First-principles data

formula, space group, case, functional, remark, result
Ge2Si2Sn, Cm, -, optB86b-vdW, -, calculated Eg 0.2 eV
AuPd2, P-3m1, on the lattice of AuAg2, PET-OMAD-S (machine-learned potential), -, lowest zone-center optical phonon frequency (negative if imaginary) 59.93 1/cm
GeS5SeSn2, -, 2D form, PBE, -, length of lattice vector a 6.316 angstrom; b-axis lattice constant 10.91 angstrom; average distance from each atom to its closest neighbor 2.498 angstrom; height difference Δz between the highest and lowest atoms 3.050 angstrom
AlGaIn2S6, Cm, -, PBE+D3, doubtful: it includes the strain energy of another functional's geometry, E_form -0.8 eV atom⁻¹